Simulation summary

the aqueous cleavage of the Si-Sb bond of SiH2(OH)-SbH2 (a cluster model of antimony-doped silicon) by water, 3 further explicit waters, in pure water, direct path with no adduct | DLPNO-CCSD(T)/CBS//B3LYP-D4 plus ωB97M-V/SMD solvation (remark: this method missed its lab check; the change with temperature is unreliable) | log10 of the pseudo-first-order Eyring rate constant per bond in s⁻¹ at 80 °C in pure water: 1.4 | log10 of the pseudo-first-order Eyring rate constant per bond in s⁻¹ at 160 °C in pure water: 2.2
aqueous cleavage of the Si-O bond of SiF3-OSi(CH3)3 (a cluster model of a silylated oxide or low-k film) by F⁻, 3 added explicit waters, c(etchant) = 1 mol/L, along the associative path | LC-ωPBE-D3(BJ)/SMD//B3LYP-D4 (remark: this method missed its lab check; the change with temperature is unreliable) | log10 of the reaction rate per bond in 1/s from the Eyring equation at 80 °C with 1 M etchant: 5.6
aqueous cleavage of the Si-O bond of SiF3-OAs(OH)2 (a cluster model of arsenic-doped oxide) by acid hydrolysis with H3O⁺, 3 added explicit waters, c(etchant) = 1 mol/L, along the associative path | LC-ωPBE-D3(BJ)/SMD//B3LYP-D4 (remark: this method missed its lab check; the change with temperature is unreliable; probably too high, as the hydronium must stay beside the bond) | log10 of the reaction rate per bond in 1/s from the Eyring equation at 80 °C with 1 M etchant: 2.6 | log10 of the reaction rate per bond in 1/s from the Eyring equation at 160 °C with 1 M etchant: 2.3
wet-chemical oxidation of SiGe by aqueous H$_{2}$O$_{2}$ as modeled at the Si-Si bond of the SiH$_{2}$(OH)-Si(SiH$_{3}$)$_{2}$GeH$_{3}$ cluster, stepwise oxidation mechanism, 3 additional explicit waters, etchant concentration 1 mol/L | PBE0-D3(BJ)/SMD//B3LYP-D4 (remark: this method missed its lab check; the change with temperature is unreliable) | log10 of the reaction rate per bond in 1/s from the Eyring equation at 80 °C with 1 M etchant: 0.4
aqueous cleavage of the Si-O bond of Si(CH3)3-OSi(OH)3 (a cluster model of a silylated oxide or low-k film) by water (helped by H2PO4⁻), direct mechanism with no adduct intermediate, 3 additional explicit waters, etchant concentration 1 mol/L | LC-ωPBE-D3(BJ)/SMD//B3LYP-D4 (remark: this method missed its lab check; the change with temperature is unreliable) | log10 of the reaction rate per bond in 1/s from the Eyring equation at 80 °C with 1 M etchant: -4.5 | log10 of the reaction rate per bond in 1/s from the Eyring equation at 160 °C with 1 M etchant: -3.2
the aqueous cleavage of the Si-Si bond of Si(SiH3)(OH)2-SiH3 (a cluster model of silicon) by HCl, 3 further explicit waters, etchant at 1 mol/L, its parts already together, direct path with no adduct | LC-ωPBE-D3(BJ)/SMD//B3LYP-D4 (remark: this method missed its lab check; the change with temperature is unreliable) | log₁₀(k$_{TST}$/s⁻¹) per bond (80 °C, [preassociated etchant] = 1 M): -6.1
aqueous cleavage of the Si-Cl bond of Si(SiH3)3-Cl (a cluster model of silicon after a halogen's etch) by water (helped by NH4⁺), direct mechanism with no adduct intermediate, 3 additional explicit waters, etchant concentration 1 mol/L | ωB97M-V/C-PCM//B3LYP-D4 (remark: this method missed its lab check; the change with temperature is unreliable) | log10 of the reaction rate per bond in 1/s from the Eyring equation at 80 °C with 1 M etchant: 3.3
the aqueous cleavage of the Si-Si bond of Si(SiH3)F2-SiH3 (a cluster model of silicon) by water, 3 further explicit waters, in pure water, associative path | LC-ωPBE-D3(BJ)/SMD//B3LYP-D4 (remark: this method missed its lab check; the change with temperature is unreliable) | log10 of the pseudo-first-order Eyring rate constant per bond in s⁻¹ at 80 °C in pure water: -1.9 | log10 of the pseudo-first-order Eyring rate constant per bond in s⁻¹ at 160 °C in pure water: -0.7
aqueous oxidation of the Ge-H bond of GeH(GeH3)2-H (a cluster model of germanium) by H2O2 with HF, 3 additional explicit water molecules, 1 M preassociated etchant, single-step oxidation | LC-ωPBE-D3(BJ)/SMD//B3LYP-D4 (remark: this method missed its lab check; the change with temperature is unreliable; B3LYP-D4 and ωB97M-V disagree, so the saddle may be misplaced; ωB97M-V's barriers for Ge and SiGe are far above those from measured etch rates) | log₁₀(k$_{TST}$/s⁻¹) per bond (80 °C, [preassociated etchant] = 1 M): -12.8
the aqueous cleavage of the Sn-O bond of Sn(OH)3-OIn(OH)2(H2O) (a cluster model of an oxide of In, Ga, Zn or Sn, such as IGZO or ITO) by HCl, 3 further explicit waters, etchant at 1 mol/L, its parts already together, a path on which the metal first binds the new group | ωB97M-V/C-PCM//B3LYP-D4 (remark: this method missed its lab check; the change with temperature is unreliable; the metal has fewer neighbors than in many solids, so may react far more easily than its film; the metal may hold too few waters; ωB97M-V's barriers on metals are below measured ones; forms with a further bridge, which can be much lower, were left out) | log₁₀(k$_{TST}$/s⁻¹) per bond (80 °C, [preassociated etchant] = 1 M): 1.5
aqueous peracetic acid oxidation of the Si-Ge bond in a Si(OSiH$_{3}$)(GeH$_{3}$)$_{2}$-GeH$_{3}$ cluster representing SiGe with a native oxide layer, 3 extra explicit waters, c(etchant) = 1 mol/L, oxidation in one step | PBE0-D3(BJ)/SMD//B3LYP-D4 (remark: this method missed its lab check; the change with temperature is unreliable; ωB97M-V's barriers for Ge and SiGe are far above those from measured etch rates) | log10 of the reaction rate per bond in 1/s from the Eyring equation at 80 °C with 1 M etchant: -2.1
HBr-induced splitting of GaCl$_{2}$(H$_{2}$O)-PH$_{2}$ (GaP model cluster) at its Ga–P bond under aqueous conditions, explicit solvation by 3 extra waters, 1 molar etchant in preassociated form, bond from metal to entering group formed first | PBE0-D3(BJ)/SMD//B3LYP-D4 (remark: this method missed its lab check; the change with temperature is unreliable; the metal has fewer neighbors than in many solids, so may react far more easily than its film; the metal may hold too few waters; ωB97M-V's barriers on metals are below measured ones) | log₁₀(k$_{TST}$/s⁻¹) per bond (80 °C, [preassociated etchant] = 1 M): 7.5
SiON wet-etch step in which HF cleaves the Si-N bond of the model cluster Si(OSiH$_{3}$)$_{2}$(NH$_{2}$)-NHSiH$_{3}$ in water, 3 added explicit waters, c(etchant) = 1 mol/L, along the associative path | ωB97M-V/C-PCM//B3LYP-D4 (remark: this method missed its lab check; the change with temperature is unreliable; probably overstates the barrier, as another protonated group would leave first; ωB97M-V's Si-N barriers are far below those from measured etch rates) | log10 of the reaction rate per bond in 1/s from the Eyring equation at 80 °C with 1 M etchant: 4.9
oxidation of the In–N bond in the InN cluster model In(OH)$_{2}$(H$_{2}$O)-NH$_{2}$ by Br$_{2}$ in aqueous solution, stepwise oxidation mechanism, 3 additional explicit waters, etchant concentration 1 mol/L | PBE0-D3(BJ)/SMD//B3LYP-D4 (remark: this method missed its lab check; the change with temperature is unreliable; rough, as its top isn't a saddle; the metal has fewer neighbors than in many solids, so may react far more easily than its film; the metal may hold too few waters; ωB97M-V's barriers on metals are below measured ones) | log10 of the reaction rate per bond in 1/s from the Eyring equation at 80 °C with 1 M etchant: 1.2
cleavage of the Si–N bond of the silicon nitride cluster model Si(NHSiH$_{3}$)$_{2}$F-NHSiH$_{3}$ by H$_{3}$PO$_{4}$ in aqueous solution, 3 added explicit waters, c(etchant) = 1 mol/L, along the associative path | PBE0-D3(BJ)/SMD//B3LYP-D4 (remark: this method missed its lab check; the change with temperature is unreliable; ωB97M-V's Si-N barriers are far below those from measured etch rates) | log10 of the reaction rate per bond in 1/s from the Eyring equation at 80 °C with 1 M etchant: 5.2 | log10 of the reaction rate per bond in 1/s from the Eyring equation at 160 °C with 1 M etchant: 4.8
aqueous cleavage of the Si-O bond of Si(OH)-O at a corner of the cage Si4O6, whose other corners bear H (a cluster model of SiO2) by acid hydrolysis with H3O⁺, 3 added explicit waters, c(etchant) = 1 mol/L, along the associative path | r2SCAN-D4/SMD//B3LYP-D4 (remark: this method missed its lab check; the change with temperature is unreliable; probably too high, as the hydronium must stay beside the bond) | log10 of the reaction rate per bond in 1/s from the Eyring equation at 80 °C with 1 M etchant: 1.4 | log10 of the reaction rate per bond in 1/s from the Eyring equation at 160 °C with 1 M etchant: 1.7
H$_{3}$PO$_{4}$-aided reaction of Si(NH$_{2}$)$_{2}$(OH)-NHSiH$_{3}$ (SiN cluster model) with liquid water to break the Si-N bond, 3 added explicit waters, c(etchant) = 1 mol/L, along the associative path | PBE0-D3(BJ)/SMD//B3LYP-D4 (remark: this method missed its lab check; the change with temperature is unreliable; probably overstates the barrier, as another protonated group would leave first; ωB97M-V's Si-N barriers are far below those from measured etch rates) | log10 of the reaction rate per bond in 1/s from the Eyring equation at 80 °C with 1 M etchant: 6.0 | log10 of the reaction rate per bond in 1/s from the Eyring equation at 160 °C with 1 M etchant: 7.3
aqueous cleavage of the Si-N bond of Si(NH2)3-NH2 (a cluster model of silicon nitride) by acetic acid, 3 added explicit waters, c(etchant) = 1 mol/L, along the associative path | LC-ωPBE-D3(BJ)/SMD//B3LYP-D4 (remark: this method missed its lab check; the change with temperature is unreliable; ωB97M-V's Si-N barriers are far below those from measured etch rates) | log10 of the reaction rate per bond in 1/s from the Eyring equation at 80 °C with 1 M etchant: 8.2
the aqueous cleavage of the Si-N bond of SiF3-NH2 (a cluster model of silicon nitride) by HF2⁻, 3 further explicit waters, etchant at 1 mol/L, associative path | PBE0-D3(BJ)/SMD//B3LYP-D4 (remark: this method missed its lab check; the change with temperature is unreliable; another path, with a much lower barrier, may be taken instead; ωB97M-V's Si-N barriers are far below those from measured etch rates) | log10 of the reaction rate per bond in 1/s from the Eyring equation at 80 °C with 1 M etchant: 6.0
the aqueous cleavage of the Si-O bond of Si(OH)3-OH by HF with H3PO4, 3 further explicit waters, etchant at 1 mol/L, its parts already together, associative path | r2SCAN-D4/SMD//B3LYP-D4 (remark: this method missed its lab check; the change with temperature is unreliable) | log₁₀(k$_{TST}$/s⁻¹) per bond (80 °C, [preassociated etchant] = 1 M): 4.0 | log₁₀(k$_{TST}$/s⁻¹) per bond (160 °C, [preassociated etchant] = 1 M): 3.6
Si-O bond-breaking step for hydridosilsesquioxane (cluster model SiH$_{2}$(OH)-OSiH$_{3}$) reacting with HF$_{2}$⁻ in water, 3 added explicit waters, c(etchant) = 1 mol/L, along the associative path | DLPNO-CCSD(T)/CBS//B3LYP-D4 plus ωB97M-V/SMD solvation (remark: this method missed its lab check; the change with temperature is unreliable) | log10 of the reaction rate per bond in 1/s from the Eyring equation at 80 °C with 1 M etchant: 4.6
the aqueous cleavage of the W-O bond of WO2(OH)-OWO2OH (a cluster model of WO3) by OH⁻, 2 further explicit waters, etchant at 1 mol/L, hydrolysis | ωB97M-V/C-PCM//B3LYP-D4 (remark: this method missed its lab check; the change with temperature is unreliable; the metal has fewer neighbors than in many solids, so may react far more easily than its film; the metal may hold too few waters; ωB97M-V's barriers on metals are below measured ones; forms with a further bridge, which can be much lower, were left out) | log10 of the reaction rate per bond in 1/s from the Eyring equation at 80 °C with 1 M etchant: 12.9
the aqueous cleavage of the Ge-H bond of GeH(GeH3)2-H (a cluster model of germanium) by water, 6 further explicit waters, in pure water, direct path with no adduct | r2SCAN-D4/SMD//B3LYP-D4 (remark: this method missed its lab check; the change with temperature is unreliable; ωB97M-V's barriers for Ge and SiGe are far above those from measured etch rates) | log10 of the pseudo-first-order Eyring rate constant per bond in s⁻¹ at 80 °C in pure water: -14.6 | log10 of the pseudo-first-order Eyring rate constant per bond in s⁻¹ at 160 °C in pure water: -11.1
the aqueous oxidation of the Si-Si bond of SiH2-Si on an edge of a ten-atom cage cut from silicon and capped with H, as on a (100) face (a cluster model of silicon) by peracetic acid, 3 further explicit waters, etchant at 1 mol/L, one-step oxidation | LC-ωPBE-D3(BJ)/SMD//B3LYP-D4 (remark: this method missed its lab check; the change with temperature is unreliable) | log10 of the reaction rate per bond in 1/s from the Eyring equation at 80 °C with 1 M etchant: -9.6